Computed values

| crystal | space group | functional | remark | ΔH_mix relative to K2SCl6 (Fm-3m) and K2SBr6 (Fm-3m) [meV per atom] |
|---|---|---|---|---|
| K2SBr3Cl3 | Fmm2 | TPSS | doubtful: it includes the strain energy of another functional's geometry | 4.404 |
| K2SBr5Cl | I4mm | DFT-PBEsol | doubtful: the cell and its end members may not have kept one structure | 3.351 |